Calculated properties

monoclinic strontium gallate (SrGa$_{2}$O$_{4}$) (No. 14), O-site N (N$_\text{O}$), reduced coordinates (0.45, 0.14, 0.47), position 4e | r2SCAN with HSE06 band edges | emission width at 300 K (hole capture at charge -1): 0.75 eV
cubic gallium monophosphide (GaP) (No. 216), vanadium hopping between interstitial positions, zinc-blende, neutral, unpaired electrons: 5 | HSE06 | migration barrier (in all three dimensions): 0.85 eV